- SbAlSe<sub>2</sub>Te (space group No. 160): r²SCAN electron effective mass 0.24 electron masses
- Zn<sub>2</sub>Al<sub>3</sub>InSe<sub>8</sub> (space group No. 5): mBJ (remark: doubtful) hole mass (harmonic mean over directions) 0.484 m_e
- ZrSnS4 (space group P2/m), +1% uniaxial strain along [001]: LDA lowest optical phonon at the zone centre (negative if imaginary) 42.08 cm⁻¹
- Fe<sub>2</sub>Co<sub>3</sub>Cu<sub>3</sub> (space group No. 115): SevenNet-0 (machine-learned potential) volume 11 Å³ per atom